First-principles data

According to PBEsol ΔSCF on r2SCAN+rVV10 geometries, a surface Ga atom (bonded to 4 O, and to N of the adsorbate; 0.8 Å below the adsorbate-free surface's top heavy atom) beside intact adsorbed Ti(NMe2)4 on amorphous InGaZnO$_{4}$ with a surface OH density of 6.9 nm⁻² (surface concentration Γ = 0.86 nm⁻²) (remark: its lab check passed, but had no case like this; one small patch, and a learned potential made the glass; the surface is metastable, as it has a lower form; its calibration, in a metal, may not carry over) has a Ga 2p3/2 binding energy (referenced to the vacuum level of the adsorbate-free surface, calibrated to one measured line) of 1121.46 eV. According to transition-state theory on ωB97M-V//r2SCAN+rVV10, the etch step (*O)3Si(OH) + SF4(g) → (*O)3SiF + SF3(OH)(g) (SF4 replacing OH) on hydroxylated α-cristobalite SiO$_{2}$(101) surface with a single-silanol density of 4.9 OH/nm² (surface area of 1.63 nm² per cell) (remark: r2SCAN+rVV10 missed its lab check on barriers) has a log10 of the pseudo-first-order rate constant in s⁻¹ per free site, from the gas at 1 Torr and 25 °C of -10.2, a log10 of the pseudo-first-order rate constant in s⁻¹ per free site, from the gas at 1 Torr and 250 °C of -5.7, a log10 of the pseudo-first-order rate constant in s⁻¹ per free site, from the gas at 1 Torr and 600 °C of -3.2, a log10 of the first-order rate constant in s⁻¹ for reaction of the adsorbed reactant at 25 °C of -6.4, a log10 of the first-order rate constant in s⁻¹ for reaction of the adsorbed reactant at 250 °C of 1.0 and a log10 of the first-order rate constant in s⁻¹ for reaction of the adsorbed reactant at 600 °C of 4.9.